Compound & System & Theory & Remark & Ionization potential [eV] \\
\hline
HfZrN$_{2}$Cl$_{2}$ & 2D sheet & HSE06 & doubtful & 7.33 \\
W$_{2}$S$_{3}$Se & 2D sheet & HSE03 & doubtful & 6.02 \\
AlSe & 2D sheet & PBEsol & - & 5.15 \\
BAs & 2D sheet & r²SCAN+rVV10 & - & 5.10 \\
In$_{2}$SeS & 2D sheet, +1% biaxial strain in its plane & HSE06@PBE & doubtful & 6.46 \\
Cd$_{2}$SSe & 2D sheet & PBEsol & doubtful & 4.77 \\
GeBrI & sheet & HSE06@PBE & doubtful & 6.72 \\
WSSe & sheet & r2SCAN & - & 5.53 \\
Bi2Te2Se & sheet, +0.75% biaxial strain in its plane & PBE+D3 & - & 5.41 \\
CdI$_{2}$ & 2D sheet, +2% biaxial strain in its plane & PW91 & - & 6.57 \\
BaGeO2 & sheet, on the lattice of PbGeO2 & HSE06 & - & 3.61 \\
PtZrTiS$_{6}$ & 2D sheet & r2SCAN & - & 6.44 \\
Sc$_{2}$Se$_{2}$Te & 2D sheet, -1.5% biaxial strain in its plane & HSE03 & doubtful & 5.63 \\
GeSe & 2D sheet, -1.5% biaxial strain in its plane & PBE & - & 4.21 \\
SnPtS$_{4}$ & 2D sheet, on the lattice of SnPtSe4 & PBEsol & - & 6.32 \\
BiInSe$_{3}$ & 2D sheet & PBEsol+D3 & doubtful & 5.68 \\
Hg$_{6}$Si$_{2}$O$_{7}$ & 2D sheet, -1.2% uniaxial strain along a shortest lattice vector & PBE & - & 5.58 \\
Bi2Se3 & sheet & LAK & - & 6.32 \\
WSeTe & 2D sheet & PBEsol & - & 4.85 \\
WSe2 & sheet, on the lattice of WS2 & PBE0@PBE & - & 5.56 \\
BiSb$_{3}$Se$_{6}$ & 2D sheet & PBE & - & 5.60 \\
CuAlTe$_{2}$ & 2D sheet, +3% uniaxial strain in its plane, at right angles to a shortest lattice vector & PBEsol & - & 4.51 \\
CuAlI$_{4}$ & 2D sheet & PBE & - & 4.77 \\
SnSe$_{2}$ & 2D sheet & HSE03 & - & 6.49 \\